compound	symmetry	functional	result	measured
alpha-CsHF$_2$	-	DFT (PBE)	density 3.66 g/cm³; energy above competing phases 8 meV/atom; cohesive energy 3.59 eV/atom	density = 3.86 g/cm³ (tetragonal, 298 K)
LiMnO(PO$_4$)	C2/c	DFT (r2SCAN)	density 3.62 g/cm³; cohesive energy 5.07 eV/atom	-
KMnF$_5$	P4/mmm	hybrid DFT (HSE06)	calculated band gap 3.8 eV	-
GdNiAl4	Cmcm	DFT (r2SCAN)	shear modulus 66.6 GPa; Young's modulus 163 GPa	-
KCuMnS3	Cmcm	DFT (PBE)	density 3.48 g/cm³; energy above competing phases 38 meV/atom; cohesive energy 3.57 eV/atom; states at Fermi level 0.25 per eV per atom	-
tetragonal Na₂YbHfF₈	I4̄	DFT (r2SCAN)	formation energy -3.7 eV per atom	-
Mn$_3$O$_4$Br	P4/nmm	DFT (PBE)	largest atomic moment 3.07 μB; magnetisation 0.34 T; lead of parallel spins over the best other order -133 meV per magnetic atom	-
KClO$_4$	Pnma	hybrid DFT (HSE06)	calculated band gap 7.9 eV	band gap = 6.0 eV (approximate value)
EuSi(PO$_4$)$_2$	C2/m	hybrid DFT (HSE06)	volume 12 Å³ per atom	-
Li$_2$Ta$_2$AlN$_2$	P6$_3$/mmc	DFT (r2SCAN)	net magnetic moment 0.0 μB per atom	-
RbMnF6	P-1	DFT (r2SCAN)	largest atomic moment 1.70 μB; magnetisation 0.00 T; lead of parallel spins over the best other order -20 meV per magnetic atom	-
SrCu2SiP3	P42/mmc	DFT (r2SCAN)	volume 19 Å³ per atom	-